Simulation summary

At the r2SCAN+rVV10 with HSE06 band edges level, tetragonal CuInS₂(101) contacted by tetragonal Nb₅Se₄(100) (remark: this method failed a lab check: a barrier's change between two metals on one substrate) shows an electron injection barrier of 0.54 eV and a hole injection barrier of 0.65 eV.
According to r2SCAN+rVV10 with HSE06 band edges, Pd(001) deposited on Al-terminated LiAlO₂(101) has an electron injection barrier of 3.58 eV.
According to r2SCAN+rVV10 with HSE06 band edges, monoclinic MgWO₄(010) contacted by tetragonal CuAl₂(101) (remark: this method failed a lab check: a barrier's change between two metals on one substrate) has an electron injection barrier of 0.33 eV and a hole injection barrier of 4.48 eV.
At the r2SCAN+rVV10 with HSE06 band edges level, tetragonal TeO₂(101) contacted by fcc Pt(111) (remark: this method failed a lab check: a barrier's change between two metals on one substrate) shows an electron injection barrier of 1.99 eV and a hole injection barrier of 2.14 eV.
At the r2SCAN with HSE06 band edges level, a Cr₃Ge contact on SiGe(100) shows an electron injection barrier of 0.68 eV and a hole injection barrier of 0.35 eV.
According to r2SCAN+rVV10 with HSE06 band edges, Ru(0001) on Al2SiO5(101) (andalusite structure) has an electron injection barrier of 2.91 eV.
At the r2SCAN with HSE06 band edges level, a Tb contact on GaN(0001̄) (remark: this method failed its lab check; 4f levels left out) shows an electron injection barrier of 0.03 eV and a hole injection barrier of 3.13 eV.
At the r2SCAN with HSE06 band edges level, a NiAs contact on AlGaN₂(0001̄) (remark: this method failed its lab check) shows an electron injection barrier of 2.86 eV and a hole injection barrier of 1.32 eV.